{"compound": "Ba3SbTe", "space_group": "#156", "method": "r2SCAN+rVV10", "max. atomic moment [μB]": 0.07, "volume magnetization μ0M [T]": 0.00, "absolute value of the spin polarization at EF [%]": 0.00}
{"compound": "manganese orthoarsenate", "space_group": "#212", "method": "r2SCAN+U", "remark": "the magnetic order is undecided", "max. atomic moment [μB]": 4.18, "volume magnetization μ0M [T]": 0.00, "energetic preference for ferromagnetism over the lowest-lying alternative ordering [meV per magnetic atom]": -25}
{"compound": "Ba5Sc2NbO9Br2", "space_group": "P4mm", "method": "r2SCAN", "remark": "the magnetic order is undecided", "max. atomic moment [μB]": 0.31, "volume magnetization μ0M [T]": 0.02, "absolute value of the spin polarization at EF [%]": 79, "energetic preference for ferromagnetism over the lowest-lying alternative ordering [meV per magnetic atom]": 0.0}
{"compound": "TiFe5Si2", "space_group": "R-3m", "method": "r2SCAN", "max. atomic moment [μB]": 2.83, "volume magnetization μ0M [T]": 0.53, "absolute value of the spin polarization at EF [%]": 93, "energetic preference for ferromagnetism over the lowest-lying alternative ordering [meV per magnetic atom]": 4.7}
{"compound": "SnIn2Ni6Nd7", "space_group": "#38", "method": "r2SCAN", "remark": "4f moments left out; the magnetic order is undecided", "max. atomic moment [μB]": 0.32, "volume magnetization μ0M [T]": 0.04, "absolute value of the spin polarization at EF [%]": 1}
{"compound": "AlGa3Co8Ta4", "space_group": "#123", "method": "r2SCAN", "max. atomic moment [μB]": 1.17, "volume magnetization μ0M [T]": 0.45, "absolute value of the spin polarization at EF [%]": 100, "energetic preference for ferromagnetism over the lowest-lying alternative ordering [meV per magnetic atom]": 21}
{"compound": "CuO", "space_group": "P42/mmc", "method": "r2SCAN", "max. atomic moment [μB]": 0.58, "volume magnetization μ0M [T]": 0.00, "energetic preference for ferromagnetism over the lowest-lying alternative ordering [meV per magnetic atom]": -39, "measured": "CuO (C2/c): ordered moment 0.65 μB (for Cu)"}
{"compound": "Ni2In2O7", "space_group": "P-1", "method": "r2SCAN", "max. atomic moment [μB]": 1.87, "volume magnetization μ0M [T]": 0.00, "energetic preference for ferromagnetism over the lowest-lying alternative ordering [meV per magnetic atom]": -30}
{"compound": "GdCuCd7Zn7Te8Se8", "space_group": "Cm", "method": "r2SCAN+rVV10", "remark": "the magnetic order is undecided", "max. atomic moment [μB]": 6.99, "volume magnetization μ0M [T]": 0.09, "energetic preference for ferromagnetism over the lowest-lying alternative ordering [meV per magnetic atom]": 0.0}
{"compound": "TiSb2", "space_group": "C2/m", "method": "r2SCAN+rVV10", "remark": "the magnetic order is undecided", "max. atomic moment [μB]": 0.18, "volume magnetization μ0M [T]": 0.02, "absolute value of the spin polarization at EF [%]": 24, "energetic preference for ferromagnetism over the lowest-lying alternative ordering [meV per magnetic atom]": 0.0}
{"compound": "Ag3Pt3Ir3Ni", "space_group": "#166", "method": "r2SCAN", "max. atomic moment [μB]": 1.09, "volume magnetization μ0M [T]": 0.00, "absolute value of the spin polarization at EF [%]": 0.00, "energetic preference for ferromagnetism over the lowest-lying alternative ordering [meV per magnetic atom]": -32}
{"compound": "Ir2K6O9", "space_group": "#63", "method": "r2SCAN", "max. atomic moment [μB]": 0.67, "volume magnetization μ0M [T]": 0.00, "energetic preference for ferromagnetism over the lowest-lying alternative ordering [meV per magnetic atom]": -4}
{"compound": "Cu7Mo3O20ClH", "space_group": "#1", "method": "HSE06", "remark": "the magnetic order is undecided", "max. atomic moment [μB]": 0.75, "volume magnetization μ0M [T]": 0.03, "energetic preference for ferromagnetism over the lowest-lying alternative ordering [meV per magnetic atom]": -7}
{"compound": "Ni3Se4S2", "space_group": "#58", "method": "r2SCAN", "max. atomic moment [μB]": 1.23, "volume magnetization μ0M [T]": 0.00, "energetic preference for ferromagnetism over the lowest-lying alternative ordering [meV per magnetic atom]": -137}
{"compound": "VCa3O4", "space_group": "#139", "method": "r2SCAN+U", "max. atomic moment [μB]": 2.26, "volume magnetization μ0M [T]": 0.00, "energetic preference for ferromagnetism over the lowest-lying alternative ordering [meV per magnetic atom]": -53}
{"compound": "Sc2As", "space_group": "I4/mmm", "method": "r2SCAN", "max. atomic moment [μB]": 0.44, "volume magnetization μ0M [T]": 0.20, "absolute value of the spin polarization at EF [%]": 0.00, "energetic preference for ferromagnetism over the lowest-lying alternative ordering [meV per magnetic atom]": 11}
{"compound": "NaCl-type manganese monotelluride", "method": "r2SCAN+rVV10", "max. atomic moment [μB]": 4.39, "volume magnetization μ0M [T]": 0.00, "energetic preference for ferromagnetism over the lowest-lying alternative ordering [meV per magnetic atom]": -84, "measured": "MnTe (NiAs type, P63/mmc): ordered moment 5 μB (for Mn)"}
{"compound": "Co7GeF16", "space_group": "#6", "method": "r2SCAN+U", "max. atomic moment [μB]": 2.65, "volume magnetization μ0M [T]": 0.12, "energetic preference for ferromagnetism over the lowest-lying alternative ordering [meV per magnetic atom]": -12}
{"compound": "EuSi62S", "space_group": "R3m", "method": "r2SCAN", "remark": "the magnetic order is undecided", "max. atomic moment [μB]": 6.60, "volume magnetization μ0M [T]": 0.00, "absolute value of the spin polarization at EF [%]": 0.00, "energetic preference for ferromagnetism over the lowest-lying alternative ordering [meV per magnetic atom]": -1}
{"compound": "Bi2AgO6", "space_group": "#12", "method": "r2SCAN", "remark": "the magnetic order is undecided", "max. atomic moment [μB]": 0.41, "volume magnetization μ0M [T]": 0.00, "absolute value of the spin polarization at EF [%]": 0.00}
{"compound": "AuPd2Ni3", "space_group": "#2", "method": "r2SCAN", "remark": "the magnetic order is undecided", "max. atomic moment [μB]": 0.86, "volume magnetization μ0M [T]": 0.36, "absolute value of the spin polarization at EF [%]": 51, "energetic preference for ferromagnetism over the lowest-lying alternative ordering [meV per magnetic atom]": 0.0}
{"compound": "Bi2CuBa7", "space_group": "#36", "method": "r2SCAN+rVV10", "remark": "the magnetic order is undecided", "max. atomic moment [μB]": 0.17, "volume magnetization μ0M [T]": 0.02, "absolute value of the spin polarization at EF [%]": 27}
{"compound": "GaCo3Y2", "space_group": "#166", "method": "r2SCAN", "max. atomic moment [μB]": 1.74, "volume magnetization μ0M [T]": 0.45, "absolute value of the spin polarization at EF [%]": 26, "energetic preference for ferromagnetism over the lowest-lying alternative ordering [meV per magnetic atom]": 14}
{"compound": "Al22GdO34", "space_group": "#2", "method": "r2SCAN", "max. atomic moment [μB]": 7.13, "volume magnetization μ0M [T]": 0.00, "energetic preference for ferromagnetism over the lowest-lying alternative ordering [meV per magnetic atom]": -28}
{"compound": "Ni4CaSr", "space_group": "#216", "method": "r2SCAN", "remark": "the magnetic order is undecided", "max. atomic moment [μB]": 0.21, "volume magnetization μ0M [T]": 0.08, "absolute value of the spin polarization at EF [%]": 9, "energetic preference for ferromagnetism over the lowest-lying alternative ordering [meV per magnetic atom]": 2}
{"compound": "Cr3MnO6", "space_group": "#4", "method": "r2SCAN", "max. atomic moment [μB]": 3.20, "volume magnetization μ0M [T]": 0.00, "energetic preference for ferromagnetism over the lowest-lying alternative ordering [meV per magnetic atom]": -59}
{"compound": "NbKCs2F6", "space_group": "#139", "method": "r2SCAN", "remark": "the magnetic order is undecided", "max. atomic moment [μB]": 1.00, "volume magnetization μ0M [T]": 0.12}
{"compound": "MnPt2Zn2Al2", "space_group": "R-3m", "method": "r2SCAN", "max. atomic moment [μB]": 3.74, "volume magnetization μ0M [T]": 0.00, "absolute value of the spin polarization at EF [%]": 0.00, "energetic preference for ferromagnetism over the lowest-lying alternative ordering [meV per magnetic atom]": -21}
{"compound": "Ti7RuRh5Hg2", "space_group": "I4mm", "method": "r2SCAN", "remark": "the magnetic order is undecided", "max. atomic moment [μB]": 0.83, "volume magnetization μ0M [T]": 0.04, "absolute value of the spin polarization at EF [%]": 0.00, "energetic preference for ferromagnetism over the lowest-lying alternative ordering [meV per magnetic atom]": -6}
{"compound": "Hf3GaGd2N3", "space_group": "#12", "method": "r2SCAN", "remark": "the magnetic order is undecided", "max. atomic moment [μB]": 6.99, "volume magnetization μ0M [T]": 0.00, "absolute value of the spin polarization at EF [%]": 0.00, "energetic preference for ferromagnetism over the lowest-lying alternative ordering [meV per magnetic atom]": -9.7}
{"compound": "CrGa3O6", "space_group": "#38", "method": "r2SCAN+U", "max. atomic moment [μB]": 2.42, "volume magnetization μ0M [T]": 0.00, "energetic preference for ferromagnetism over the lowest-lying alternative ordering [meV per magnetic atom]": -9}
{"compound": "nickel beryllide", "space_group": "#221", "method": "r2SCAN", "remark": "the magnetic order is undecided", "max. atomic moment [μB]": 0.08, "volume magnetization μ0M [T]": 0.05, "absolute value of the spin polarization at EF [%]": 31}